DFT results

Formula	Space group	Case	Method	Volume [Å³/atom]
Bi2Mg	P6/mmm, #191	-	r2SCAN	29.9
ordered Sn0.5Si0.5SSe	C2, #5	+4.5% (001) biaxial strain	PBEsol	27.9
Hf2LuNaO6	Pmm2, #25	-	PBEsol	13.4
MgPbO2	P4/nmm	-	LDA	17.3